Calculated properties

rev-vdW-DF2 predicts that an antiparallel-stacked heterobilayer of Bi2Se3 atop InSe with the stacking sequence AbbA AcBaC (anion positions in capital letters, lowest plane first, strained to remove the lattice mismatch) (remark: not checked against measurements; sensitive to the choice of valence shells) has an energy relative to AbbA BaCbA stacking of 87.80 meV per unit cell and an interlayer spacing between the facing atomic planes of 3.662 Å.